Calculated properties

r2SCAN predicts that Ni9SiSb2 (space group P4/mmm) has an absorption cross section per particle volume (C$_{abs}$/V) for a small sphere immersed in water, 400 to 700 nm of 20 μm²/μm³ and an absorption cross section per particle volume (C$_{abs}$/V) for a small sphere immersed in water, 700 to 1350 nm of 3.0 μm²/μm³.